Formula & System & Theory & Remark & Result \\
\hline
amorphous indium gallium oxide with an atomic In:Ga ratio of 1:5 & Ga atom (bonded to 4 O at 1.81 to 1.86 Å) (the higher in coupling of 2 such), defect-free, quenched sample 3 & HSE06 on r2SCAN geometries & such values missed their lab check; a learned potential made the glass & ⁷¹Ga quadrupolar coupling constant C_Q 17.0 MHz \\
amorphous indium gallium oxide with an atomic In:Ga ratio of 1:2 & Ga atom (bonded to 4 O at 1.83 to 1.87 Å) (the lower in coupling of 2 such), defect-free, quenched sample 6 & r2SCAN & such values missed their lab check; a learned potential made the glass & ⁷¹Ga quadrupolar coupling constant C_Q -13.0 MHz; η (EFG) 0.67 \\
amorphous gallium zinc oxide with an atomic Ga:Zn ratio of 5:1 & Ga atom (bonded to 5 O at 1.90 to 1.96 Å), defect-free, quenched sample 3 & HSE06 on r2SCAN geometries & such values missed their lab check; a learned potential made the glass & ⁷¹Ga quadrupolar coupling constant C_Q 19.6 MHz \\
Ga2O3 in the amorphous phase & Ga atom (bonded to 4 O at 1.82 to 1.86 Å) (the higher in coupling of 2 such), defect-free, quenched sample 6 & r2SCAN & such values missed their lab check; a learned potential made the glass & ⁷¹Ga quadrupolar coupling constant C_Q -10.1 MHz; η (EFG) 0.27 \\
amorphous gallium zinc oxide with an atomic Ga:Zn ratio of 2:1 & Ga atom (bonded to 4 O; 3.68 Å from the defect) at an O vacancy (charge 0; the missing O was bonded to 2 Ga and 1 Zn; nearest metals Ga at 1.5 Å, Ga at 1.6 Å, Zn at 2.4 Å, Zn at 3.1 Å and Ga at 3.2 Å) & r2SCAN & such values missed their lab check; a learned potential made the glass & ⁷¹Ga quadrupolar coupling constant C_Q -15.1 MHz; η (EFG) 0.12 \\
amorphous In-Ga-Zn oxide (In:Ga:Zn = 1:4:1) & Ga atom (bonded to 4 O; 3.40 Å from the defect) at an O vacancy with one H 2.6 Å away (charge -1; as H on metal; the missing O was bonded to 1 In and 2 Ga; the metals nearest to the vacant site are Ga at 1.4 Å, In at 1.9 Å, Ga at 2.1 Å, Zn at 3.1 Å and Ga at 3.4 Å) & HSE06 on r2SCAN geometries & such values missed their lab check; a learned potential made the glass; metals trap two of the electrons, and in HSE06 such forms are almost never as stable as charge +1 & ⁷¹Ga quadrupolar coupling constant C_Q 23.3 MHz \\